Computed values

We ran r²SCAN+rVV10 with HSE06 band edges on a vacant Se site in α-germanium monoselenide in No. 62 and found that its transition level above valence band (+2/0) is 0.40 eV and its transition level below conduction band (+2/0) is 0.96 eV. When potassium scandium molybdate(10-10) surface in No. 164 (terminated by O (out of MoO2) over MoO (out of MoO2) and 2 O) is calculated with DFT-r2SCAN, the outer atoms move out from slab middle (O) is -0.12 Å. We ran r²SCAN with HSE06 band edges on a H interstitial defect in monocalcium aluminate in No. 11 and found that its transition level above valence band (+1/-1) is 3.91 eV and its transition level below conduction band (+1/-1) is 2.97 eV. When AuAlTe2 in No. 72 is calculated with r²SCAN+rVV10, the calculated layer band gap is 1.93 eV and the calculated layer band gap with spin-orbit coupling is 1.80 eV. We ran r²SCAN with HSE06 band edges on a La dopant on an Al site in α-aluminium oxide and found that its unpaired electrons (charge +1) is 1 and its unpaired electrons (charge 0) is 0.00. When a neutral vacant Mn site in cubic CaMn7O12 (Wyckoff 8c, x = 0.25, y = 0.25, z = 0.25, manganese-rich) is calculated with r²SCAN+U, the unrelaxed formation energy is 7.21 eV and the change of net moment is -7 μB. We ran r²SCAN with HSE06 band edges on Al on Ti's site in TiSi2O6 in C2/c (in the growth that favours it most) and found that its formation energy with Fermi level at valence band top (charge +1) is 1.46 eV, its formation energy with Fermi level at valence band top (charge 0) is 1.91 eV and its formation energy with Fermi level at valence band top (charge -1) is 3.33 eV. We ran DFT-r2SCAN on the (010) surface of MgZnS2 in Pna21 (ending in MgZnS2 over MgZnS2, pattern: 2 of 2 that end so, from the bulk band edges) and found that its electron affinity is 3.05 eV.